Computed values

We ran r2SCAN on H6 Ir1 Rb1 Sr1 in F-43m and found that its electron effective mass is 0.70 m_e.
We ran r2SCAN+rVV10 on Ce5 Na1 Te8 in I-4 and found that its electron effective mass is 39.00 m_e.
We ran r2SCAN on Ba2 Cs1 O10 Ta3 in P4/mmm and found that its electron effective mass is 0.45 m_e.
When CaPH in P21/m is calculated with r2SCAN, the electron effective mass is 0.42 m_e.
When C3H19NNa2O12P2 in P-1 is calculated with r2SCAN+rVV10, the electron effective mass is 0.98 m_e.
When F4 H3 Li1 in R-3c is calculated with r2SCAN, the electron effective mass is 0.62 m_e.
When Ba2 Cl17 P1 Zr6 in I4/m is calculated with r2SCAN+rVV10, the electron effective mass is 21.00 m_e.
When Cm6WO12 in R-3 is calculated with r2SCAN, the electron effective mass is 7.70 m_e.
When Nb1 Ni2 Sc1 Sn2 in Pmn21 is calculated with r2SCAN, the electron effective mass is 0.80 m_e.
When Co1 Np1 O5 Sr1 in C2/c is calculated with r2SCAN+U, the electron effective mass is 2.50 m_e.
We ran r2SCAN on Mg1 Na2 S4 Te1 in Imma and found that its electron effective mass is 0.31 m_e.
We ran r2SCAN+rVV10 on Br8 Cd2 Pd1 in C2/m and found that its electron effective mass is 6.90 m_e.
We ran r2SCAN on H1 O6 P2 Rb1 in C2/c and found that its electron effective mass is 0.55 m_e.
When C14H10N4 in P-1 is calculated with r2SCAN+rVV10, the electron effective mass is 1.30 m_e.
We ran r2SCAN+rVV10 on F6 Hg3 O2 Ru1 in P-3m1 and found that its electron effective mass is 34.00 m_e.
We ran r2SCAN+rVV10 on Se4 Sn1 Zn2 in P-42m and found that its electron effective mass is 0.18 m_e.
We ran r2SCAN+rVV10 on C29H28O4 in I-4 and found that its electron effective mass is 7.50 m_e.
When Br2 Cl5 Ge2 Tl3 in I4/mmm is calculated with r2SCAN+rVV10, the electron effective mass is 0.30 m_e.
We ran r2SCAN+rVV10 on Sm6NiBr10 in P-1 and found that its electron effective mass is 0.72 m_e.
Experimentally, Bi2Se3 (R-3m) has an electron mass of 0.15 m_e (trigonal, density-of-states). We ran HSE06+SOC on rhombohedral Bi2Se3 in R-3m and found that its electron effective mass is 0.09 m_e.
We ran r2SCAN+rVV10 on RbPbNbS4 in P21/m and found that its electron effective mass is 2.40 m_e.
We ran r2SCAN on Cu1 Rb1 S1 Se2 Zr1 in Cmcm and found that its electron effective mass is 0.73 m_e.
We ran r2SCAN+U on Ca1 Mn1 O8 Se2 in R-3 and found that its electron effective mass is 0.48 m_e.
When F3 Rb1 Tl2 in Pmc21 is calculated with r2SCAN+rVV10, the electron effective mass is 0.51 m_e.
We ran r2SCAN on Ba3 Ca2 F1 O12 P3 in P63/m and found that its electron effective mass is 0.54 m_e.
We ran r2SCAN on Li2 Pb1 S2 Se2 Si1 in C2 and found that its electron effective mass is 0.50 m_e.
We ran r2SCAN+rVV10 on Ag3 As2 K3 in R-3m and found that its electron effective mass is 0.29 m_e.
When F12 Fr2 Li1 Pd3 in R-3m is calculated with r2SCAN, the electron effective mass is 2.20 m_e.
We ran r2SCAN+rVV10 on C6H8CuIN2 in P21/c and found that its electron effective mass is 3.10 m_e.
We ran r2SCAN on Ba1 Ga2 O6 Si1 in C2/c and found that its electron effective mass is 0.45 m_e.
We ran r2SCAN+rVV10 on C3H9In in R-3 and found that its electron effective mass is 0.74 m_e.
We ran r2SCAN+rVV10 on Cs2RbGaBi2 in Ibam and found that its electron effective mass is 0.12 m_e.